Calculations on tetragonal spinel ZnV<sub>2</sub>O<sub>4</sub> ((001) biaxial strain, ε = +2%) with SOGGA yield a total magnetic moment per atom of 0.00 Bohr magnetons per atom.